Computed values

Ag3Al7 (C2/m) / PBEsol / V/N 16.3 Å³/atom
Ca2MgS3 (Immm) / PBEsol / V/N 20.7 Å³/atom
Hf3WC4 (C2/m) / HSE06 / V/N 11.8 Å³/atom
Y2Ag2SeSTe2 (Cm) / HSE06 / V/N 26.5 Å³/atom
BaIrRhSi2 (I-4m2) / r²SCAN / V/N 20.6 Å³/atom
Ca6SeTe5 (C2/m) / SOGGA11 / V/N 31.8 Å³/atom
BaMg2FeH8 (P-3m1) / PBEsol / V/N 10.0 Å³/atom
Ti2GaSi3 (Amm2) / PET-OMAD-S (machine-learned potential) / V/N 14.3 Å³/atom
Hf3ZrMo2Si4 (Amm2) / HISS / V/N 16.5 Å³/atom
B5PAs3Sb (R3m) / PET-OMat-S (machine-learned potential) / V/N 14.4 Å³/atom
aluminum sulfide (Cmc2_1) / rVV10 / V/N 20.0 Å³/atom
Cs4Na2Li2TeSe3 (Fmm2) / PBEsol / V/N 32.2 Å³/atom